{"formula": "Pt3CuAl4", "sg": "R3", "case": "Sn substituting for Al (next to 1 Cu and 6 Pt), 25% Sn", "xc": "r2SCAN", "density of states within about 0.4 eV of the Fermi level [states/eV per atom]": 0.267}
{"formula": "A15 Nb3Ga", "sg": "Pm-3n", "case": "neutral Nb vacancy, 32-atom cell", "xc": "r2SCAN", "mean outward shift of the defect site's first shell of neighbours [Å]": 0.004, "largest shift of a host atom [Å]": 0.228}
{"formula": "ZrNbCN", "sg": "No. 160", "case": "point defect Va_{Nb}^0, 28-atom cell", "xc": "r2SCAN", "density of states within about 0.4 eV of the Fermi level [states/eV per atom]": 0.249}
{"formula": "Ta2VC3", "sg": "No. 164", "case": "(10-10) face, 10.8 Å film", "xc": "vdW-DF-C09", "work function [eV]": 4.05}